{"formula": "solid Cu2(C7H12N3)2 (C7H12N3 has SMILES C1CN=C2[N-]CCCN2C1)", "case": "molecular crystal, SG P21/c, 2 f.u./primitive cell", "xc": "rev-vdW-DF2", "mean Cu-N bond length [Å]": 1.862, "mean bridged Cu-Cu distance [Å]": 2.444, "shortest intermolecular H-H contact [Å]": 2.16, "shortest intermolecular C-H contact [Å]": 2.76, "shortest intermolecular N-H contact [Å]": 2.84, "shortest intermolecular Cu-C contact [Å]": 3.54}
{"formula": "solid Cu(C7H11N2)(C5H12Si) (C7H11N2 has SMILES CC([NH-])=CC1=NCCC1, C5H12Si has SMILES C=C[Si](C)(C)C)", "case": "molecular crystal, space group P21/c, 4 formula units per primitive cell", "xc": "rev-vdW-DF2", "mean Cu-N bond length [Å]": 1.907, "mean Cu-C bond length [Å]": 1.989, "shortest intermolecular C-H contact [Å]": 2.72, "shortest intermolecular H-H contact [Å]": 2.20, "shortest intermolecular N-H contact [Å]": 2.69, "shortest intermolecular Cu-C contact [Å]": 3.50}
{"formula": "solid Cu4(hmds)2(C7H16N3)2 (C7H16N3 has SMILES CCN(CC)C(=[N-])N(C)C)", "case": "molecular crystal, space group Pc, 2 formula units per primitive cell", "xc": "rev-vdW-DF2", "mean Cu-N bond length [Å]": 1.872, "mean bridged Cu-Cu distance [Å]": 2.683, "shortest intermolecular H-H contact [Å]": 2.05, "shortest intermolecular C-H contact [Å]": 2.79, "shortest intermolecular N-H contact [Å]": 2.85}
{"formula": "solid Cu3(C5H4F3N2)3 (C5H4F3N2 has SMILES Cc1cc(C(F)(F)F)n[n-]1)", "case": "molecular crystal, space group Cc, 2 formula units per primitive cell", "xc": "rev-vdW-DF2", "mean Cu-N bond length [Å]": 1.848, "shortest intermolecular N-H contact [Å]": 2.58, "shortest intermolecular F-H contact [Å]": 2.46, "shortest intermolecular F-C contact [Å]": 3.06, "shortest intermolecular Cu-Cu contact [Å]": 3.65}
{"formula": "solid Cu3(C5HF6N2)3 (C5HF6N2 has SMILES FC(F)(F)c1cc(C(F)(F)F)[n-]n1)", "case": "molecular crystal, SG P-1, 2 f.u./primitive cell", "xc": "rev-vdW-DF2", "mean Cu-N bond length [Å]": 1.850, "shortest intermolecular F-H contact [Å]": 2.52, "shortest intermolecular F-F contact [Å]": 2.82, "shortest intermolecular F-C contact [Å]": 3.17, "shortest intermolecular Cu-Cu contact [Å]": 3.77}